- Fe3 Li4 Na9 O27 Ti5 Zr3 (P1): HSE06 computed bandgap energy 3.25 eV
- Sc2MnAlBi (P1): r²SCAN+rVV10 magnetic moment 0.00 μB/atom